Sr6Ta2O11 in P1 by r2SCAN => number of electrons in occupied 5d states per Ta atom 2.4, DOS-weighted average of E − E_VBM over occupied Ta 5d states -3.13 eV, number of electrons in occupied 2p states per O atom 5.2, DOS-weighted average of E − E_VBM over occupied O 2p states -1.68 eV
SrRhTeO6 in P312 by r2SCAN => number of electrons in occupied 2p states per O atom 5.0, DOS-weighted average of E − E_VBM over occupied O 2p states -3.51 eV
SrLa3O4Se3 in Amm2 by r2SCAN => number of electrons in occupied 4p states per Se atom 4.4, occupied Se 4p band center relative to the Fermi level -2.01 eV
Ca2LaPd4Ga2 in C2/m by r2SCAN => number of electrons in occupied 4s states per Ga atom 1.3, occupied Ga 4s band center relative to the Fermi level -6.56 eV, number of electrons in occupied 4p states per Ga atom 2.4, occupied Ga 4p band center relative to the Fermi level -2.62 eV
Sr3Ni4Ir2As6 in Immm by r2SCAN => number of electrons in occupied 4p states per As atom 3.9, occupied As 4p band center relative to the Fermi level -4.22 eV
AcGeBO5 in P3121 by r2SCAN => number of electrons in occupied 6d states per Ac atom 1.0, DOS-weighted average of E − E_VBM over occupied Ac 6d states -2.67 eV, number of electrons in occupied 5f states per Ac atom 0.4, DOS-weighted average of E − E_VBM over occupied Ac 5f states -2.19 eV, number of electrons in occupied 4s states per Ge atom 0.5, DOS-weighted average of E − E_VBM over occupied Ge 4s states -7.11 eV
inverse spinel CuGa2O4 in Imma by r2SCAN => number of electrons in occupied 3d states per Cu atom 9.2, DOS-weighted average of E − E_VBM over occupied Cu 3d states -2.42 eV, number of electrons in occupied 4s states per Ga atom 0.5, DOS-weighted average of E − E_VBM over occupied Ga 4s states -7.29 eV, number of electrons in occupied 4p states per Ga atom 0.7, DOS-weighted average of E − E_VBM over occupied Ga 4p states -5.23 eV
MgHfCoNi in F-43m by r2SCAN => number of electrons in occupied 5d states per Hf atom 3.5, occupied Hf 5d band center relative to the Fermi level -2.38 eV, number of electrons in occupied 3d states per Co atom 7.9, occupied Co 3d band center relative to the Fermi level -2.08 eV, number of electrons in occupied 3d states per Ni atom 8.9, occupied Ni 3d band center relative to the Fermi level -2.20 eV
TlPuSn2Br8 in P-1 by r2SCAN+U => number of electrons in occupied 5s states per Sn atom 1.9, DOS-weighted average of E − E_VBM over occupied Sn 5s states -5.05 eV, number of electrons in occupied 5p states per Sn atom 1.4, number of electrons in occupied 4p states per Br atom 5.3, DOS-weighted average of E − E_VBM over occupied Br 4p states -2.12 eV
MgCrIn5 in P4/mmm by r2SCAN => number of electrons in occupied 3d states per Cr atom 5.0, occupied Cr 3d band center relative to the Fermi level -2.01 eV, number of electrons in occupied 5s states per In atom 1.2, occupied In 5s band center relative to the Fermi level -5.34 eV, number of electrons in occupied 5p states per In atom 2.1, occupied In 5p band center relative to the Fermi level -3.31 eV
Ti6AuBi in Pm-3 by r2SCAN => number of electrons in occupied 6p states per Bi atom 3.8, occupied Bi 6p band center relative to the Fermi level -4.13 eV
Y2CuAl8 in P4/mmm by r2SCAN => number of electrons in occupied 4d states per Y atom 2.7, occupied Y 4d band center relative to the Fermi level -2.64 eV, number of electrons in occupied 3d states per Cu atom 9.7, occupied Cu 3d band center relative to the Fermi level -4.62 eV, number of electrons in occupied 3p states per Al atom 2.1, occupied Al 3p band center relative to the Fermi level -3.52 eV